Calculated properties

Ni4Cu3Si (I4/mmm) was studied in DFT-r2SCAN, where its hyperbolic bandwidth equals 0.00 eV and its mean ε2 over 800–2500 nm (interband only, no Drude term) equals 35.

Within DFT-r2SCAN, SrPt2In5 (Immm) is found to have a hyperbolic bandwidth of 0.00 eV and a mean ε2 over 800–2500 nm (interband only, no Drude term) of 35.